Computed values

amorphous SiO2 film surface with an areal OH density of 4.1/nm², reaction [C4H12NSi]* + CoCp(CO)2 → [C4H12NSi]Co(C5H5)(CO)* + CO (CoCp(CO)2 = dicarbonyl(cyclopentadienyl)cobalt) at a full inhibitor layer of bis(dimethylamino)dimethylsilane (bound by SiMe2(NMe2)2 + H* → SiC4H12N* + C2H7N; 2.1 per nm²), lateral cell area: 1.45 nm² / HSE06-D3(BJ)//r²SCAN+rVV10 (remark: not checked against measurements; its electronic state is in doubt; one patch of a glass that a learned potential made; the slab has a lower form) / transition-state energy (relative to the separated reactants) 1.46 eV / activation barrier (from the adsorbed state) 2.12 eV
OH-terminated monoclinic HfO2(-111) (2.3 terminal and 2.3 bridging OH nm⁻²), reaction Ru(EtCp)2 → Ru(EtCp)* + EtCp* (Ru(EtCp)2 = bis(ethylcyclopentadienyl)ruthenium), lateral cell area: 1.31 nm² / rev-vdW-DF2//r²SCAN+rVV10 (remark: r2SCAN+rVV10 missed its lab check on barriers) / activation barrier (from the adsorbed state) 2.60 eV / transition-state energy (relative to the separated reactants) 1.74 eV
bare TiN(100), reaction [C7H8N]* + MoCl5 → Cl* + [C7H8N]MoCl4* at a full inhibitor layer of p-toluidine (bound by toluidine → C7H8N* + ½ H2; 5.6 per nm²), less one molecule per cell,, 1.78 nm² cell, gas at 10 Pa / transition-state theory on r²SCAN+rVV10 (remark: not checked against measurements; each molecule is taken to wait as the bound ion; from a constrained structure, not a true saddle; in the adsorbed product the ligand only bridges to the surface; the adsorbed precursor is ionized, so this holds only at about one per cell; the product can fall back, so it assumes a further step that takes 1 s; the top may be a constrained point on the way into the layer; the top of the way in, as none of the reaction's own was located; with estimated vibrations) / log10 of the net rate per site in s⁻¹, ignoring competing reactions (250 °C) -7.7 / log10 of the net rate per site in s⁻¹, ignoring competing reactions (400 °C) -8.0 / log10 of the net rate per site in s⁻¹, ignoring competing reactions (550 °C) -9.2
bare Ru(0001) slab, reaction [C6H5N]H* + Ru(acac)3 → [C6H5N]Ru(acac)2* + Hacac (Ru(acac)3 = tris(acetylacetonato)ruthenium) at a full inhibitor layer of aniline (bound by aniline → C6H6N* + ½ H2; 1.9 per nm²), lateral cell area: 1.57 nm² / r²SCAN+rVV10 (remark: not checked against measurements) / reaction energy (from the separated reactants to the adsorbed products) -0.79 eV / reaction energy (from the separated reactants to the separated products) -0.73 eV
bare W(110) slab, reaction C4H9S* + H2O → BuSH + OH* at a full inhibitor layer of butanethiol (bound by BuSH → C4H9S* + ½ H2; 6.1 per nm²), 1.48 nm² supercell, gas pressure 10 Pa / transition-state theory on r²SCAN+rVV10 (remark: this method missed its lab check on layers' densities and losses; includes a rearrangement of the surface; the loss may only thin the layer) / log10 of the net rate per site in s⁻¹, ignoring competing reactions (150 °C) -9.7 / log10 of the net rate per site in s⁻¹, ignoring competing reactions (250 °C) -6.6 / log10 of the net rate per site in s⁻¹, ignoring competing reactions (350 °C) -4.5 / log10 of the net rate per site in s⁻¹, ignoring competing reactions (450 °C) -3.1